formula & space group & method & enthalpy of formation [eV per atom] & experiment \\
\hline
thallium lanthanum yttrium telluride Tl$_{3}$LaY$_{2}$Te$_{6}$ & #12 & r²SCAN+rVV10 & -1.3 & - \\
RePOCl$_{8}$ & #62 & r²SCAN+rVV10 & -1.1 & - \\
MgMn$_{3}$(P$_{2}$O$_{7}$)$_{2}$ & #14 & r²SCAN+U & -2.5 & - \\
Ag$_{2}$CuTeS$_{4}$ & #82 & DFT-r2SCAN & 0.0 & - \\
mercury aluminum fluoride HgAlF$_{5}$ & #71 & DFT-r2SCAN & -2.9 & - \\
ordered LaMg$_{0.5}$Zn$_{1.5}$Pd$_{2}$ & #115 & DFT-r2SCAN & -0.7 & - \\
silver copper palladium fluoride AgCuPdF$_{6}$ & #102 & r²SCAN+U & -1.5 & - \\
chromium oxide CrO$_{3}$ & #62 & r²SCAN+rVV10 & -1.6 & CrO3 (Ama2): formation enthalpy -140.9 kcal/mol (298 K) \\
thallium yttrium fluoride TlY$_{2}$F$_{7}$ & #65 & DFT-r2SCAN & -3.9 & - \\
magnesium zinc nitride Mg$_{3}$ZnN & #221 & DFT-r2SCAN & -0.4 & - \\
UCe2Cs2S6 & C2/m, monoclinic & r²SCAN+rVV10 & -2.0 & - \\
Sn4SBr6 & C2/m & r²SCAN+rVV10 & -0.8 & - \\
intermetallic La$_{3}$Al$_{4}$Sn$_{2}$ & #189 & DFT-r2SCAN & -0.6 & - \\
RaZrSi$_{3}$O$_{9}$ & #188 & DFT-r2SCAN & -3.3 & - \\
strontium aluminum fluoride SrAlF$_{5}$ & #87 & DFT-r2SCAN & -4.0 & - \\
LaFePoO6 & P-31c & r²SCAN+U & -1.9 & - \\